First-principles data

the gas-phase reaction cyclo[CH(SiI3)CHCHCHCH] → cyclo[CH(SiI2)CHCHCHCH] + I by ωB97M-V//PBE0-D3(BJ) (remark: not checked against measurements) -> ΔH_rxn at 298 K 287.7 kJ mol⁻¹
gas-phase reaction MoOCl4 + SiH(OSiH3)3 → MoH(OSi(OSiH3)3)Cl4, second reactant: a molecular model of a hydride; surface modeled: silica by r2SCAN-D4//ωB97X-D3(BJ) (ωB97X-V for some structures) (remark: not checked against measurements; a species has a lower, rearranged form) -> heat of reaction ΔH at 298 K -33.0 kJ mol⁻¹